1. UNCl (space group P4/nmm): DFT-r2SCAN (remark: doubtful) DOS near EF (about ±0.2 eV) 0.520 states/eV per atom, near-EF spin polarization 100 %